Computed values

H_O (one H on an O site) in amorphous InGaZnO₄, charge +1, with H bonded to Zn at 1.90 Å, In at 1.91 Å, and 2.70 Å from the nearest O | r2SCAN (remark: a learned potential made the glass; this method's wavenumbers just missed their lab check) | top harmonic frequency among the H vibrations: 1209 cm⁻¹ | q_Bader(H): -0.45 e